{"formula": "hexagonal La2O3", "sg": "P-3m1", "case": "Hf on La's site next to Y on La's site, charge 0, spin 1/2, about C1 symmetry, nucleus: La with 7 O at 2.37 to 3.14 Å, with the most spin", "xc": "hybrid DFT (HSE06)", "remark": "the isotropic part lacks core polarization", "isotropic ¹³⁹La hyperfine coupling a [MHz]": 56.1, "axial ¹³⁹La hyperfine coupling b (A∥ = a + 2b) [MHz]": 7.73}
{"formula": "baddeleyite-type HfO₂", "case": "La-La pair (La_Hf–La_Hf), charge -1, spin 1/2, about C1 symmetry, nucleus: La with 7 O at 2.24 to 2.44 Å, part of the defect, 4.36 Å from the atom with the most spin", "xc": "r2SCAN on HSE06 geometries", "remark": "this charge is never the stable one; the isotropic part lacks core polarization", "isotropic ¹³⁹La hyperfine coupling a [MHz]": 11.9, "axial ¹³⁹La hyperfine coupling b (A∥ = a + 2b) [MHz]": 4.59}